DFT results

| Crystal | System | Theory | Remark | ⁶⁹Ga principal hyperfine coupling constant (smallest in magnitude) [MHz] | Intermediate-magnitude principal value of the ⁶⁹Ga hyperfine tensor [MHz] | Principal value of A(⁶⁹Ga) with the greatest magnitude [MHz] |
|---|---|---|---|---|---|---|
| monoclinic gallia | Ge_{Ga}-Mg_{Ga}, charge +1, spin 1/2, on the Ga site with 4 O at a mean 1.84 Å and the Ga site with 6 O at a mean 2.00 Å, about C1 symmetry, nucleus: Ga with 4 O at 1.82 to 1.91 Å, 3.27 Å from the atom with the most spin | HSE06 | the isotropic part lacks core polarization | -38.5 | -39.8 | -40.6 |